Formula & Case & Method & Entropy with respect to the infinitely separated reactants (298 K, 1 bar) [J/(mol K)] & Internuclear distance R(Sc–Cl) of the additional bond between the two reactant fragments [angstrom] & Sc-Cl Mayer bond order (extra bond between the reactants) & Hirshfeld partial charge summed over the first reactant's atoms [e] \\
\hline
the reactant complex of the gas-phase silylation ScBr3 + SiH2Cl2 → Sc(SiHCl2)Br2 + HBr & singlet & ωB97X-D3(BJ) & -152.2 & 2.56 & 0.42 & -0.25 \\